Q: What does r2SCAN give for YMn2Co3 in P6/mmm, no. 191?
A: The theoretical energy band gap is 0.00 eV.

Task: estimate the HSEsol result for Cs2ZnSb2Te5 in P21/m.
Answer: total magnetic moment per atom 0.00 μ_B/atom

Task: estimate the r2SCAN result for Ga5C4 in P21, no. 4.
Answer: volumetric mass density 4.79 g/cm3, energy above the convex hull of competing phases 43 meV per atom, atomisation energy per atom 4.92 eV per atom and Fermi-level density of states 0.14 per eV per atom

Task: estimate the r2SCAN result for KBa2Nb2MoO9 in Cmcm, no. 63.
Answer: maximum on-site magnetic moment 1.29 μ_B, volume magnetization μ0M 0.00 T and FM stabilisation energy against the most favourable competing order -163 meV per magnetic atom

Task: estimate the HSE06 result for barium digermanide (BaGe2) in P4332, no. 212.
Answer: theoretical lowest direct bandgap 0.56 eV, volumetric mass density 5.61 g/cm3 and energy above the convex hull of competing phases 40 meV per atom
As measured, BaGe2 (orthorhombic BaSi2 type, Pnma) has a density of 5.14 g/cm³. As measured, BaGe2 (orthorhombic, Pnma) has a band gap of 1.0 eV.

Q: What does r²SCAN+U give for Zn2Ti2O5 in Cmc21, no. 36?
A: The formation enthalpy is -2.54 eV per atom.

Q: What does r²SCAN+U give for NiCoScF7 in C2/m, no. 12?
A: The formation enthalpy is -3.01 eV per atom.

Task: estimate the PBEsol+DMFT at 600 K with a fixed double counting result for Tm3Fe4Ge4 in Immm (remark: 4f levels left out).
Answer: DMFT magnetic-ion character of the band-edge states (lesser of the two edge values, 0 if there is no gap or a broad band defines it) 0.00 %

Task: estimate the r²SCAN+U result for ZnFeMoO4 in Imma, no. 74.
Answer: shear elastic modulus 57 GPa and modulus of elasticity 154 GPa

Task: estimate the r2SCAN result for Sr5O3 in P4/nmm, no. 129.
Answer: formation enthalpy -2.12 eV per atom

Q: What does r²SCAN+rVV10 give for ScTi3N5 in Cmcm, no. 63?
A: The volumetric mass density is 4.73 g/cm3, the energy above the convex hull of competing phases is 28 meV per atom, the atomisation energy per atom is 6.63 eV per atom and the Fermi-level density of states is 0.02 per eV per atom.

Q: What does r²SCAN+rVV10 give for NiAs-type VTe in P63/mmc?
A: The compression modulus is 69 GPa.